Computed values

Crystal, Functional, Remark, Grain boundary energy per unit area [J/m2], Interface excess volume per area [angstrom]
Σ41 (443)[1-10] symmetric tilt grain boundary in CsCl-type RuAl, r2SCAN, not checked against measurements, 1.522, 0.32